crystal & space group & case & theory & remark & largest spin moment on one atom [μB] \\
\hline
Cr₆Co₇Ga₁₆ & Fm-3m & - & PBE & - & 2.580 \\
chromium orthoniobate (CrNbO₄) & I-4m2 & - & LDA+U & - & 2.956 \\
Gd₂NClI₂ & P-4m2 & - & HSE06 & - & 6.983 \\
ZnNiO2 & R-3m & on the lattice of CdNiO2 & BLYP & - & 1.543 \\
Fe₄SbB₃O₁₀ & Cm & - & r²SCAN & - & 3.660 \\
MoWSb₂ & P-3m1 & - & PBE & - & 0.314 \\
La₁₁Ni₄Hg₉ & Cmmm & - & PBE & - & 0.000 \\
ZrRuN₂ & P4/mmm & - & HSE06 & - & 0.243 \\
pyrochlore Y₂Mn₂O₇ & - & FM & HSE06 & - & 3.024 \\
Na₂MgVF₇ & Imma & - & PBE+U & - & 1.900 \\
RbNiRe₂O₈ & P-3 & - & r²SCAN & - & 1.430 \\
NiMn & P4/mmm & uniaxially strained by +1.5% along [001], zero transverse strain & r²SCAN & - & 3.342 \\
ReSTe & - & freestanding sheet, lattice fixed to that of NbSTe & WC & doubtful & 0.000 \\
K2CuF4 & P21/c & - & r2SCAN+D3(BJ) & - & 0.744 \\
Sr₃VO₄ & Pm-3m & - & PBEsol & doubtful & 2.376 \\
SrFe₂ZrO₆ & R32 & - & LDA & - & 3.595 \\